At the ωB97X-D3(BJ) level, the gas-phase protolysis Cu(dmap)2 + HI → Cu(dmap)I + Hdmap (Hdmap: 1-dimethylamino-2-propanol, dmap: 1-dimethylamino-2-propoxide) shows a Cu–O interatomic distance for the bond that reacts in the first reactant of 1.88 Å, a Cu-O Mayer BO (reacting bond, reactant 1) of 1.17, a Hirshfeld partial charge on the Cu atom of the first reactant of 0.57 e, a second reactant's reacting H–I bond length of 1.61 Å and a Mayer bond index for the H-I bond that reacts in the second reactant of 0.99. According to ωB97X-D3(BJ), an intermediate of the gas-phase ligand exchange Cu(dmap)2 + AlH(CH3)2 → CuH(dmap) + Al(dmap)(CH3)2 (doublet, with both the old and the new bonds; dmap: 1-dimethylamino-2-propoxide) has a Cu-O internuclear distance for the bond broken in going from reactants to products of 2.03 Å, a Cu-O Mayer bond order (bond broken by the reaction) of 0.69, an Al-H internuclear distance for the bond broken in going from reactants to products of 1.71 Å, an Al-H Mayer bond order (bond broken by the reaction) of 0.56, a Cu–H separation for the bond created by the reaction of 1.75 Å and a MBO of the Cu–H bond that forms in the reaction of 0.42.